formula & space group & functional & remark & net magnetization [μB/atom] \\
\hline
cubic BeSiF6 & Fm-3m & r²SCAN & - & 0.0 \\
orthorhombic La(BrO)(CO3) & Amm2 & r²SCAN & - & 0.0 \\
tetragonal Cs2SiH2Br4 & P4/mmm & r2SCAN+rVV10 & - & 0.0 \\
hexagonal CsCo3Te3 & P63/m & r2SCAN+rVV10 & - & 0.0 \\
cubic antiperovskite Ca3PN & - & GGA-PBE & - & 0.0 \\
Li2Ti3O6 & C2/m & r²SCAN & the magnetic order is undecided & 0.0 \\
Cr2Mn2Ge2N & I-4m2 & r2SCAN+rVV10 & - & 0.0 \\
monoclinic MnRhO3 & C2 & r2SCAN+U & - & 0.0 \\